Formula & Symmetry & System & Functional & Remark & Result \\
\hline
B diffusion along the Σ9 (114)[1-10] STGB in fcc Rh & - & - & PBEsol & the same calculation in r2SCAN missed its lab check & sum of migration energy along [1-10] and any defect formation energy 0.99 eV; sum of migration energy along [22-1] and any defect formation energy 2.27 eV; activation energy in the easiest direction minus the bulk value -1.31 eV; Q_gb,min − Q_bulk + E_seg -1.96 eV \\
F adsorbed on clean Au(111), coverage 3.4 nm⁻² & - & reaction HF(g) → F(surface) + 1/2 H2(g), 0.87 nm² slab cell & rev-vdW-DF2//r²SCAN+rVV10 & r2SCAN+rVV10 missed its lab check & mean ΔE_rxn from zero up to this coverage 1.02 eV \\
Si2H6 adsorbed on the Mo(321) surface precovered with 3.6 × 10^14 N(CH3)2/cm² & - & slab cell with a surface area of 1.11 nm² & rev-vdW-DF2 & this method missed its lab check on clean surfaces; an adsorbed state may be short-lived; only a state on top of the layer, and a chemisorbed one may have been missed; it may split as it lands & chemisorption or physisorption energy (negative if bound) -0.28 eV \\
amorphous Ga-Zn mixed oxide with a molar Ga-to-Zn ratio of 5:1 & - & O atom (bonded to 3 Ga at 1.81 to 1.96 Å), defect-free, melt-quenched sample 6 & r2SCAN & such values missed their lab check; a learned potential made the glass & ¹⁷O C_Q 4.44 MHz; quadrupolar asymmetry 0.84 \\
Cu(111) (clean) & - & band of the antisymmetric Mo-O stretch of O bonded to Cu and Mo (one mode per cell) at the reacting site after the step MoO2Cl2 → MoO2Cl* + Cl*, 0.9 nm² per periodic cell & rev-vdW-DF2 & such values missed their lab check in r2SCAN+rVV10; the product may have lower forms & ω_harm 830 1/cm \\
monoclinic ZrO2 & No. 14 & Ga on the Zr site adjacent to Nb on the Zr site (GaZr–NbZr), defect charge +1, electron spin 1/2, point symmetry ~C1 & DD-PBE0 on HSE06 geometries & a lower, rearranged state exists & N↑ − N↓ summed over all Ga atoms -0.01 electrons; N↑ − N↓ summed over all Nb atoms 0.00 electrons; N↑ − N↓ summed over all O atoms 1.03 electrons; N↑ − N↓ summed over all Zr atoms -0.03 electrons \\
F interstitial in amorphous In-Ga-Zn-O (In:Ga:Zn = 2:1:1) & - & site where it relaxes to a fluoride ion in charge state -1, F coordinated to two In atoms at 2.22 and 2.23 Å, E_F at the CBM, relative to ½F2 & HSE06 (relaxed in HSE06) & a learned potential made the glass; not checked against measurements; one site in one model & E_form, charge state -1 -3.13 eV \\
amorphous In-Zn oxide (In:Zn = 5:1) & - & In atom (with a share of the trapped electrons; neighbours O at 2.11, 2.14, 2.19 and 2.27 Å; nearest metal In at 2.87 Å; 4.05 Å from the defect) at interstitial H (charge -1; as a hydroxyl; nearest metals Zn at 2.5 Å, Zn at 2.6 Å, In at 2.7 Å, In at 2.7 Å and In at 2.8 Å) & r2SCAN & such values missed their lab check, which had only other elements; a learned potential made the glass; it may ionize in a larger cell; metals trap two of the electrons, and in HSE06 such forms are almost never as stable as charge +1 & quadrupole coupling constant C_Q of ¹¹⁵In 194 MHz; quadrupolar asymmetry 0.28 \\